Calculated properties

Within PBEsol, a 2D sheet of stannic sulfide is found to have an electron affinity of 5.2 eV.

Within WC, a sheet of InGaSSe (+0.75% biaxial strain in its plane) is found to have an electron affinity of 3.7 eV.

Within TASK, a 2D sheet of InSiTe3 (-1.5% biaxial strain in its plane) is found to have an electron affinity of 3.9 eV.

Within PBEsol, a 2D sheet of Ge2Bi2Se5 (+1% biaxial strain in its plane) is found to have an electron affinity of 5.0 eV.

A sheet of MoSeTe was studied in LDA (remark: doubtful), where its electron affinity equals 3.8 eV.

A 2D sheet of ScSb3Se4Te2 (+3% uniaxial strain in its plane, at right angles to a shortest lattice vector) was studied in r²SCAN (remark: doubtful), where its electron affinity equals 4.8 eV.

Within r²SCAN, a sheet of CrOCl (+0.5% uniaxial strain in its plane, at right angles to a shortest lattice vector) is found to have an electron affinity of 5.0 eV.

A 2D sheet of bismuth(III) oxyiodide (+0.75% biaxial strain in its plane) was studied in HSE06@PBE, where its electron affinity equals 4.7 eV.

A 2D sheet of diantimony trisulfide (+1.6% uniaxial strain along a shortest lattice vector, other dimensions held) was studied in PBEsol, where its electron affinity equals 4.4 eV.

A 2D sheet of Sn2GeSe6 (-1% biaxial strain in its plane) was studied in r²SCAN, where its electron affinity equals 5.4 eV.

A 2D sheet of Hf3TiS8 (+1.5% biaxial strain in its plane) was studied in HISS, where its electron affinity equals 5.3 eV.

A 2D sheet of Cu2BrI was studied in MS2 (remark: doubtful), where its electron affinity equals 3.3 eV.